non-crystalline SiO2 with 4.1 surface OH groups per square nanometer, reaction O-[C3H9Si]* + TaCl5 → O-TaCl4* + [C3H9Si]Cl at a full inhibitor layer of (dimethylamino)trimethylsilane (bound by SiMe3(NMe2) + H* → SiC3H9* + C2H7N; 2.8 per nm²), less one molecule per cell,, A = 1.45 nm² per cell | ωB97M-V//r2SCAN+rVV10 (remark: not checked against measurements; one patch of a glass that a learned potential made; the slab has a lower form) | transition-state energy referenced to the reactants at infinite separation 0.66 eV | activation barrier relative to the adsorbed state 1.63 eV | reaction energy to the adsorbed products, relative to the separated reactants -0.41 eV | reaction energy from the separated reactants to the separated products -0.55 eV